Computed values

I8PbTl6 (#225) by r²SCANh -> calculated smallest direct gap 3.02 eV, bandgap calculated with spin–orbit coupling (SOC) 2.62 eV, D_calc 5.84 g/cm³, formation energy with respect to competing phases 7 meV per atom